First-principles data

With transition-state theory with Eckart tunneling on ωB97M-V//ωB97X-D3(BJ), we obtain for the gas-phase reaction Cu[MeC(NMe)2] + Cl → Cu(CH3NC(CH2)NCH3) + HCl (Me-amd: N,N'-dimethylacetamidinate) (remark: not checked against measurements; the pair may be trapped as a complex) a base-10 logarithm of the high-pressure-limit probability of reaction per collision at 100 °C of -1.2, a base-10 logarithm of the high-pressure-limit probability of reaction per collision at 200 °C of -1.5, a base-10 logarithm of the high-pressure-limit probability of reaction per collision at 300 °C of -1.7 and a base-10 logarithm of the high-pressure-limit probability of reaction per collision at 400 °C of -1.8.

Calculations on an In atom (bonded to 5 O at 2.04 to 2.32 Å) in amorphous In-Ga mixed oxide with a molar In-to-Ga ratio of 2:1 (quenched, defect-free, sample ID 7) with r2SCAN (remark: such values missed their lab check, which had only other elements; a learned potential made the glass) yield a ¹¹⁵In quadrupolar coupling constant C_Q of 172 MHz and an electric field gradient asymmetry parameter of 0.68.